Calculated properties

When the (100) surface of BaLaNO [Pca21] (7.4 Å film) is calculated with HSE06, the calculated smallest direct gap is 1.426 eV. When the (110) GaLaSe2 surface [Pmc21] (slab thickness = 10.2 Å) is calculated with HSE06, the calculated smallest direct gap is 1.351 eV. When an isolated sheet of F8HfSn2 [C2/m] (2 layers thick) is calculated with HSE06, the calculated smallest direct gap is 5.619 eV. We ran HISS+SOC on a sheet of TlGeF2Br [P21/m] (2 layers) (remark: doubtful: the cell may not be fully relaxed) and found that its calculated smallest direct gap is 3.663 eV. When the (010) Na2PtS2 surface [Immm] (slab thickness = 16.5 Å) is calculated with HSE06, the calculated smallest direct gap is 1.658 eV. When the (11-20) BeMgSe2 surface [P3m1] (slab thickness = 9.7 Å) is calculated with PBE0@PBE, the calculated smallest direct gap is 4.626 eV. When a sheet of SnPt3S2Se6 [Pm] (1 layer) is calculated with HSE06+D3, the calculated smallest direct gap is 1.791 eV. When the (100) SeZn surface [Pmmn] (slab thickness = 8.0 Å) is calculated with HSE06, the calculated smallest direct gap is 2.882 eV. In experiments on bulk SeZn (sphalerite, F-43m), the band gap is 2.58 eV (at Γ). When a sheet of MgSn4ZnO6 [Cm] (2 layers) is calculated with LDA, the calculated smallest direct gap is 1.432 eV. We ran r²SCAN on AgAlHg2Se4 [I-42m] and found that its calculated smallest direct gap is 0.428 eV. We ran HISS on the (10-11) BaMg2O8P2 surface [P-3] (slab thickness = 8.0 Å) and found that its calculated smallest direct gap is 6.855 eV. When the (100) Cd3Se4Sn surface [I-42m] (slab thickness = 9.4 Å) is calculated with r2SCAN+D3(BJ), the calculated smallest direct gap is 0.177 eV. When the (10-10) CsH surface [P63/mmc] (slab thickness = 18.6 Å) is calculated with HSE06, the calculated smallest direct gap is 2.304 eV. When CsH (Fm-3m) is measured, the band gap is 4.4 eV (at zero pressure). We ran HSE06 on the (010) surface of Sn6S2SeTe3 [C2/m] (12.9 Å film) and found that its calculated smallest direct gap is 1.133 eV. We ran HSE06 on the (001) surface of BaCaSn [Pnma] (4.8 Å film) and found that its calculated smallest direct gap is 0.792 eV. We ran MGGAC on the (100) InKTe2 surface [I4/mcm] (slab thickness = 4.3 Å) and found that its calculated smallest direct gap is 3.000 eV.